Calculated properties

## bare Ru(0001) versus 4H-SiC(0001), with one OH on each top Si atom, initial uptake of bis(ethylcyclopentadienyl)ruthenium after the inhibitor (dimethylamino)trimethylsilane (100 Pa; a full layer wherever it stays), precursor pressure of 10 Pa
transition-state theory on rev-vdW-DF2//r²SCAN+rVV10 (no better than guessing on published processes) results
remark: this method missed its lab check on sticking probabilities; first steps on ideal surfaces, not a film's selectivity; this approach missed its lab check on selectivity; uptake on Ru(0001) is rough; uptake on hydroxylated SiC may be too high
decimal log of the ratio of uptake rates on Ru(0001) and on OH-terminated SiC at 150 °C: 25.1
decimal log of the ratio of uptake rates on Ru(0001) and on OH-terminated SiC at 250 °C: 20.3
decimal log of the ratio of uptake rates on Ru(0001) and on OH-terminated SiC at 350 °C: 17.0